{"formula": "gaseous Al(CF3)Cl", "case": "name: chloro(trifluoromethyl)aluminium", "xc": "r²SCAN-D4//ωB97X-D3(BJ)", "remark": "not checked against measurements", "vertical ionization potential [eV]": 8.86, "adiabatic ionisation potential (AIP) for forming the rearranged cation [eV]": 6.58, "vertical electron affinity [eV]": 1.66, "adiabatic electron affinity (AEA) [eV]": 2.18, "E(neutral) − E(anion) at the anion's equilibrium geometry [eV]": 2.58}
{"formula": "gaseous SbClBr2", "case": "name: dibromochloroantimony", "xc": "ωB97M-V//ωB97X-D3(BJ)", "remark": "not checked against measurements", "vertical ionization potential [eV]": 10.13, "adiabatic ionization energy [eV]": 9.95, "vertical electron affinity [eV]": 0.60, "adiabatic electron affinity (AEA) [eV]": 2.02, "E(neutral) − E(anion) at the anion's equilibrium geometry [eV]": 3.80}
{"formula": "gaseous InH3(OMe2)", "case": "name: (dimethyl ether)trihydridoindium", "xc": "B2GP-PLYP-D3(BJ)//ωB97X-D3(BJ)", "remark": "not checked against measurements", "vertical ionization potential [eV]": 9.61, "adiabatic EA with the anion optimized to a complex of weakly interacting fragments [eV]": 0.05, "E(neutral) − E(anion) at the optimised anion geometry (weakly bound fragments) [eV]": 1.31}
{"formula": "gaseous Y(NH2)2", "case": "name: diamidoyttrium", "xc": "CCSD(T)//ωB97X-D3(BJ)", "remark": "not checked against measurements", "vertical ionization potential [eV]": 5.61, "adiabatic ionization energy [eV]": 5.56, "vertical electron affinity [eV]": 0.86, "adiabatic electron affinity (AEA) [eV]": 0.93, "E(neutral) − E(anion) at the anion's equilibrium geometry [eV]": 0.92}
{"formula": "gaseous FeOF", "case": "name: fluorooxoiron", "xc": "CCSD(T)//ωB97X-D3(BJ)", "remark": "not checked against measurements; a ground state's spin is unsure", "vertical ionization potential [eV]": 11.28, "vertical electron affinity [eV]": 2.15, "adiabatic electron affinity (AEA) [eV]": 2.20}
{"formula": "gaseous SiF4(PMe3)", "case": "name: tetrafluoro(trimethylphosphine)silicon", "xc": "PBE0-D3(BJ)//ωB97X-D3(BJ)", "remark": "not checked against measurements", "vertical ionization potential [eV]": 9.77, "adiabatic ionization energy (cation is a weakly bound complex of fragments) [eV]": 7.76}
{"formula": "gaseous GeHI", "case": "name: iodogermylene", "xc": "CCSD(T)//ωB97X-D3(BJ)", "vertical ionization potential [eV]": 9.04}
{"formula": "gaseous Mo(NtBu)2Cl2", "case": "name: bis(tert-butylimido)dichloromolybdenum", "xc": "ωB97M-V//ωB97X-D3(BJ)", "remark": "not checked against measurements", "vertical ionization potential [eV]": 8.91, "adiabatic ionization energy [eV]": 8.23, "vertical electron affinity [eV]": 1.08, "adiabatic electron affinity (AEA) [eV]": 1.81, "E(neutral) − E(anion) at the anion's equilibrium geometry [eV]": 2.33}
{"formula": "gaseous Mo(CO)2(NH3)", "case": "name: amminedicarbonylmolybdenum", "xc": "B2GP-PLYP-D3(BJ)//ωB97X-D3(BJ)", "remark": "not checked against measurements; a ground state's spin is unsure", "vertical ionization potential [eV]": 6.86, "adiabatic ionization energy [eV]": 6.65, "vertical electron affinity [eV]": 0.65, "adiabatic electron affinity (AEA) [eV]": 0.75}
{"formula": "gaseous Sc(SiH3)3", "case": "name: tris(silyl)scandium", "xc": "B2GP-PLYP-D3(BJ)//ωB97X-D3(BJ)", "remark": "not checked against measurements", "vertical ionization potential [eV]": 8.56, "adiabatic ionisation potential (AIP) for forming the rearranged cation [eV]": 6.27, "vertical electron affinity [eV]": 1.73, "adiabatic electron affinity (AEA) [eV]": 2.08, "E(neutral) − E(anion) at the anion's equilibrium geometry [eV]": 2.28}
{"formula": "gaseous NiCp", "case": "name: (cyclopentadienyl)nickel", "xc": "CCSD(T)//ωB97X-D3(BJ)", "vertical ionization potential [eV]": 6.89, "adiabatic ionization energy [eV]": 6.93}
{"formula": "gaseous Sn(hmds)2", "case": "name: bis(bis(trimethylsilyl)amido)tin", "xc": "B2GP-PLYP-D3(BJ)//ωB97X-D3(BJ)", "remark": "not checked against measurements", "vertical ionization potential [eV]": 7.71, "adiabatic ionization energy [eV]": 7.28, "vertical electron affinity [eV]": 0.57, "adiabatic electron affinity (AEA) [eV]": 1.10, "E(neutral) − E(anion) at the anion's equilibrium geometry [eV]": 1.40}